First-principles data

optB88-vdW//rev-vdW-DF2 gives the reaction CH2CC* → CHCC* + H* on Ru(0001) (remark: the same calculation in rev-vdW-DF2 missed its lab check) a forward barrier E_a,fwd, referenced to the adsorbed reactant of 0.77 eV.

PBEsol + defect scattering theory predicts that interstitial hydrogen in PtSi (platinum silicide) (Pnma, orthorhombic) (remark: not checked against measurements; the crystal distorts easily, so it may depend on the cell; may depend on the cell's size; may not be converged with the cell's size) has an orientationally averaged specific residual resistivity (dilute limit) of 18.4 μΩ cm per at.%, a Δρ_0,a/c in the dilute limit of 12.5 μΩ cm per at.%, a Δρ_0,b/c in the dilute limit of 18.0 μΩ cm per at.% and a specific residual resistivity along the c axis (dilute limit) of 24.7 μΩ cm per at.%.

rev-vdW-DF2 gives outward hopping of C atoms at the stepped (321) facet of Mo (absorbed C (up to 2.15 Å deep) to adsorbed, each in its lowest-energy site, 1.8 atoms/nm²) an overall barrier height excluding zero-point energy of 1.08 eV, a zero-point energy correction to the barrier of -0.05 eV and a kinetic prefactor (300 °C) of 1.1e+13 s⁻¹.

scalar-relativistic MP2 gives an isolated pair of neutral N and Sb atoms (lowest electronic state found, relative to the separate atoms) (remark: not checked against measurements) a pair potential V(r) at r = 1.6 Å of -2.657 eV and a pair potential V(r) at r = 1.8 Å of -4.341 eV.

HSE06 predicts that a Si dangling bond bonded to two O atoms and one Si atom near the interface between SiO2 and Si(110) (1.4 Å into the amorphous SiO2 from interface 1, total charge 0, reaction: Si• + NH3 → Si-NH2 + H) (remark: one path at one site in one model; the released atom ends up bonded, not free; an end point may not be fully relaxed; the path dips below its end; not checked against measurements) has an E_FS − E(DB⁰) − E(NH3, gas) of 0.01 eV.

r2SCAN with HSE06 band edges predicts that a chromium atom occupying a germanium lattice site in alpha-quartz germanium dioxide (remark: less sure for a partly filled d or f shell; the host's gap may be too narrow; this method missed its lab check) has a trap level E_t − E_v (2+/+) of 1.40 eV, a trap depth E_c − E_t (2+/+) of 4.09 eV, a trap level E_t − E_v (+/0) of 2.59 eV, a donor ionization energy (+/0) of 2.90 eV, an acceptor ionization energy (0/-) of 4.96 eV and a trap depth E_c − E_t (0/-) of 0.52 eV.

HSE06+rVV10 on r2SCAN+rVV10 geometries gives one Ti atom on free-standing monolayer GaS with one S vacancy in the upper face (remark: not checked against measurements; leaving the opening costs more; a lower state that displaces an atom of the sheet isn't counted) an activation energy for penetration of the sheet from its lowest-energy site of 1.71 eV.

r2SCAN + T-matrix and Boltzmann transport gives a germanium atom occupying a gallium lattice site in cubic gallium arsenide (defect charge +1, concentration 1e20 cm⁻³, carrier-phonon scattering not included) (remark: this method missed its lab check on dopants that give free carriers) a lattice thermal conductivity at room temperature with defect scattering from the mass difference only of 42.5 W/(m K).

r2SCAN gives an O atom (bonded to 1 In, 1 Ga and 1 Zn; 2.83 Å from the defect) at interstitial H (charge +1; as a hydroxyl; nearest metals Zn at 2.4 Å, Zn at 2.5 Å, In at 2.6 Å, Ga at 2.9 Å and In at 3.0 Å) in amorphous InGaZnO4 (cooled at 3 K/ps) (remark: such values missed their lab check; a learned potential made the glass; includes a lasting rearrangement of the glass) a NQCC C_Q for ¹⁷O of -4.85 MHz and an electric field gradient asymmetry parameter of 0.78.

r2SCAN+rVV10 predicts that a gain peak (mostly the symmetric Ge-H stretch of GeH3 bonded to Si) in the infrared difference spectrum (after less before, reacting groups only, field normal to the surface, 20 cm-1 line width) of the step Ge2H6(g) → GeH3* + GeH3* (at neighbouring atoms of two dimers in one row (bare Si and bare Ge)) on otherwise H-covered Si(001)-2×1 (2.4 nm² cell) (remark: not checked against measurements; this method's intensities are noisy on Si and Ge, and weak ones by twofold or more; the product may have lower forms) has a per-cell gain in infrared absorption intensity, given as that of one equally tall line of 52 km/mol.

vdW-DF2 gives OH adsorbed on bare cubic TaN(100), distorted (coverage 0.65 per nm², intact) (remark: the thin slab distorts; the surface is metastable, as it has a lower form) a shortest O-Ta bond length between adsorbate and surface of 1.96 Å.

RPBE//r2SCAN+rVV10 gives the reaction 1/2 H2(g) → H(surface) on bare AlN(10-10) following hydrogen adsorption, 2.2 × 10¹⁴ cm⁻² H added (simulation cell with a 0.93 nm² cross-section parallel to the surface) (remark: not checked against measurements) a mean ΔE_rxn from zero up to this coverage of -0.69 eV.

scalar-relativistic r2SCAN gives an isolated pair of neutral Sc and Ir atoms (lowest electronic state found, relative to the separate atoms) (remark: not checked against measurements; lacks spin-orbit coupling, which matters here) a pair potential V(r) at r = 1 Å of 133.1 eV, a pair potential V(r) at r = 1.1 Å of 78.97 eV, a pair potential V(r) at r = 1.2 Å of 45.61 eV, a pair potential V(r) at r = 1.3 Å of 24.77 eV, a pair potential V(r) at r = 1.4 Å of 11.85 eV and a pair potential V(r) at r = 1.5 Å of 3.968 eV.

PBEsol predicts that the band of the Hf-O stretch of OH bonded to Hf (mixed with the torsion of OH bonded to Hf; one mode per cell) at the reacting site before the step O-H* + SiMe2(NMe2)2 → O-SiMe2(NMe2)* + HNMe2 on hydroxylated m-HfO2(-111) (2.3 terminal OH and 2.3 μ-OH per nm²) (cell covering 1.3 square nanometres) (remark: not checked against measurements; rough, from few k-points) has a total in-plane IR intensity per cell (both components added) of 26 km/mol.

PBE0-D3(BJ)/SMD//B3LYP-D4 gives the aqueous cleavage of the Ge-H bond of Ge(SiH3)F2-H (a cluster model of SiGe) by HF (3 further explicit waters, etchant at 1 mol/L, associative path) (remark: this method missed its lab check; ωB97M-V's barriers for Ge and SiGe are far above those from measured etch rates) an activation free energy at 25 °C (largest rise from the reactants or any earlier minimum) of 111.9 kJ/mol and a base-10 logarithm of the per-bond Eyring rate in s⁻¹ at 25 °C and an etchant concentration of 1 mol L⁻¹ of -6.8.

PW6B95-D3(BJ)//ωB97X-D3(BJ) gives the product complex of the gas-phase protolysis Ni(CH2CHCH2)Cp + CH3OH → Ni(CH3O)Cp + CH3CHCH2 (in the singlet electronic state) (remark: not checked against measurements) an enthalpy at 298 K with respect to the infinitely separated reactants of 0.8 kJ/mol.

RPBE//rev-vdW-DF2 predicts that the reaction Co(CH2CHCH2)(CO)3(g) + 2 SiH3N(CH3)2(g) → CoSi2(s) + CH3CHCH2(g) + 2 HN(CH3)2(g) + 3 CO(g) + 3/2 H2(g) (remark: this method missed its lab check, putting depositions too far uphill) has a reaction energy (electronic) of 0.44 eV, a Gibbs free energy change at 200 °C for gaseous reactants and products each at 1 bar of -2.39 eV, a Gibbs free energy change at 300 °C for gaseous reactants and products each at 1 bar of -2.97 eV and a Gibbs free energy change at 400 °C for gaseous reactants and products each at 1 bar of -3.55 eV.

ωB97M-V//ωB97X-D3(BJ) gives the gas-phase abstraction Nb((CH3)3CN)(N(CH3)2)3 + H → Nb(CH3C(CH2)(CH3)N)(N(CH3)2)3 + H2 an Eckart tunnelling factor κ at 100 °C for the highest TS of 3.7, an Eckart tunnelling factor κ at 200 °C for the highest TS of 2.2, an Eckart tunnelling factor κ at 300 °C for the highest TS of 1.7 and an Eckart tunnelling factor κ at 400 °C for the highest TS of 1.5.

rev-vdW-DF2//r2SCAN+rVV10 gives the reaction O-H* + MoCl5 → O-MoCl4* + HCl at a full inhibitor layer of butylphosphonic acid (bound by BuPO3H2 + OH* → PC4H10O3* + H2O; 4.5 per nm²), less one molecule per cell, on hydroxylated m-ZrO2(-111) surface (4.5 bridging OH/nm²) (cell footprint 1.33 nm²) (remark: not checked against measurements; a surface atom is drawn up, over an unknown barrier; other bonds change too; the reference layer relaxed to a lower form) a ΔE_rxn (separated reactants → adsorbed products) of -1.16 eV.

PBEsol gives α-PbO2-type TiO2 with 1 Sr substituted for Ti and 1 O vacancy per 8 formula units (most stable arrangement identified, cell fully relaxed at 0 GPa) (remark: the same calculation in r2SCAN+rVV10 missed its lab check; the α-PbO2-type cell is probably only metastable; the α-PbO2-type cell is partly reconstructed; these methods wrongly put other TiO2 phases below rutile; the α-PbO2-type cell's phonons weren't tested) a total energy with respect to the rutile phase of -27.5 meV per formula unit.

optB88-vdW//rev-vdW-DF2 predicts that the reaction SiH2SiH2* → 2 SiH2* on Si-terminated C54-TiSi2(111) (remark: the same calculation in rev-vdW-DF2 missed its lab check; the saddle has no imaginary mode on a rigid slab) has a forward barrier E_a,fwd, referenced to the adsorbed reactant of 0.53 eV.

r2SCAN ΔSCF predicts that C on Si's site next to P on Si's site in β-Si3N4 (P63/m) (charge -3, atom: C with 2 N at 1.50 to 1.53 Å, 1 P at 1.79 Å and 1 Si at 1.90 Å, part of the defect) (remark: such values missed their lab check) has a C 1s core-level binding energy shift relative to substitutional C on the Si site in charge state 0 of -6.21 eV, an initial-state term of ΔE_B(C 1s) (reference: C on the Si site, defect charge 0) of -6.07 eV and a final-state screening term in ΔE_B(C 1s) relative to C_Si(q = 0) of -0.14 eV.

r2SCAN+rVV10 predicts that GaMe3 adsorbed on hydroxylated anatase TiO2(001), with 4.7 terminal OH per nm² (coverage 0.78 per nm², intact) (remark: not checked against measurements; the real surface's reconstruction is left out) has a binding energy to the surface (negative if bound) of -0.94 eV.

scalar-relativistic r2SCAN gives a pair of neutral Te and La atoms in vacuum (lowest state identified, negative values mean the lanthanum end is negative) an electric dipole moment at an internuclear distance of 1.4 Å of 0.90 D, an electric dipole moment at an internuclear distance of 1.5 Å of 1.24 D, an electric dipole moment at an internuclear distance of 1.6 Å of 1.82 D, an electric dipole moment at an internuclear distance of 1.8 Å of 0.71 D, an electric dipole moment at an internuclear distance of 2 Å of 2.64 D and an electric dipole moment at an internuclear distance of 2.2 Å of 3.88 D.

r2SCAN on r2SCAN+rVV10 geometries gives a Zr atom (in Cl3Zr; bonded to 3 Cl, and to 3 O of the surface) of the adsorbed product of the step O-H* + ZrCl4 → O-ZrCl3* + HCl on hydroxylated α-Al2O3(0001), with 15.3 bridging OH per nm² (coverage 0.73 per nm²) (remark: the product may have lower forms) a Bader effective charge of zirconium in the ground state of 2.53 e, a QTAIM charge of Zr in the presence of the core hole, including the hole's charge of 2.51 e and a screening electrons gained by the adsorbate with the core hole (Bader count, which overstates charge transfer) of 0.43.

RPBE predicts that Rh4 cluster adsorbed on the bare WC(0001) surface with W termination (unreacted with the surface) (remark: the same calculation in r2SCAN+rVV10 missed its lab check; a larger cell may hold a lower, longer shape) has an energy of the heaped or upright form less the flat-lying form of 2.84 eV.

r2SCAN on r2SCAN+rVV10 geometries predicts that an Si_Hf–V_O pair at the 180° domain wall lying in the (010) plane of the polar o-phase (Pca2₁) of Hf0.5Zr0.5O2 (Pbca-like wall with tetragonal mode reversed and polar layers in registry, layered cation order along c, q = 0, defect pair at (0, 0, 0) and (0.25, -0.25, -0.25) in the nonpolar parent cell, 3-fold coordinated O site, one pair per 53 Å² of wall, wall motion with O passing through the cation plane) (remark: not checked against measurements; the defect partly reverses its neighbours; a lower path may be missing; an upper bound) has a migration barrier for the domain-wall step through the defect, easier direction of 0.355 eV, an activation energy for the domain wall to step through the defect (harder direction) of 0.885 eV, an overall migration barrier of the domain wall past the defect in the easier direction of 1.695 eV and an E_a for domain-wall motion past the defect (overall, hard direction) of 1.759 eV.

r2SCAN gives an O atom (bonded to 3 In and 1 Zn; 3.17 Å from the defect) at an O vacancy holding one H (charge -1; as H on metal; the missing O was bonded to 3 In and 1 Ga; nearest metals Ga at 2.3 Å, In at 2.3 Å, In at 2.4 Å, In at 2.5 Å and Zn at 3.1 Å) in amorphous In-Ga-Zn oxide (In:Ga:Zn = 1:2:1) (remark: not checked against measurements; a learned potential made the glass; it may ionize in a larger cell; metals trap two of the electrons, and in HSE06 such forms are almost never as stable as charge +1; includes a lasting rearrangement of the glass; without the cell's charged background, about 0.2 eV higher per unit of positive charge; with the core hole its sign may differ) an O 1s BE shift (initial state only) vs. mean O BE of the defect-free film of 0.06 eV and a defect-induced initial-state shift in the O 1s binding energy of the same atom of -0.20 eV.

r2SCAN+rVV10 gives the reaction Si-O + H2 → Si-H + H-O of one molecule with one Si-O bond in HfSiO4 (amorphous) (at one typical 1.61 Å bond of the attacked SiO4 unit, leaving O shared by 2 Si with a bond angle of 136°, transition-state values) (remark: a learned potential made the glass; the highest of 2 saddles; the attacked bond doesn't fully break; a higher saddle may lie on the way) an imaginary-mode wavenumber with the rest of the host held rigid of 833 cm⁻¹, a distance between the attacked Si and the leaving O of 1.83 Å, a distance from the molecule-derived attacking H to the attacked Si site of 1.66 Å, a H–H separation between the attacking and transferring atoms of the molecule of 1.23 Å and a d(O_leaving–H_transferred) of 1.09 Å.

LDA predicts that the Ca3Ti2O7 member of the Ruddlesden-Popper homologous series (cell relaxed at zero pressure) (remark: not checked against measurements) has an energy relative to 2 perovskite CaTiO3 + 1 rock-salt CaO of 148.8 meV per formula unit.

ωB97X-D3(BJ) gives an intermediate in the gas-phase ligand-exchange reaction MoCl5 + BH3 → MoHCl4 + BH2Cl (doublet, with both the old and the new bonds) a length of the Mo–Cl bond that is cleaved in the reaction of 2.52 Å, a molybdenum-chlorine bond order from Mayer analysis for the bond that the reaction breaks of 0.55, a length of the B–H bond that is cleaved in the reaction of 1.34 Å, a boron-hydrogen bond order from Mayer analysis for the bond that the reaction breaks of 0.43, a r_Mo–H (bond formed during the reaction) of 1.80 Å and a Mayer bond order (MBO) of the Mo–H bond created during the reaction of 0.50.

transition-state theory on rev-vdW-DF2//r2SCAN+rVV10 gives the reaction O-H* + MoO2Cl2 → O-MoOCl2(OH)* at a full inhibitor layer of ethanol (bound by EtOH + OH* → C2H5O* + H2O; 4.7 per nm²), less one molecule per cell, on a-Ta2O5 (4.7 OH/nm²) (1.27 nm² supercell, gas pressure 10 Pa) (remark: not checked against measurements; one patch of a glass that a learned potential made; the product can fall back, so it assumes a further step that takes 1 s; the slab has a lower form; with estimated vibrations) a log10(net TOF / s⁻¹) at 250 °C, without competing reactions of -9.6, a log10(net TOF / s⁻¹) at 400 °C, without competing reactions of -10.6 and a log10(net TOF / s⁻¹) at 550 °C, without competing reactions of -11.1.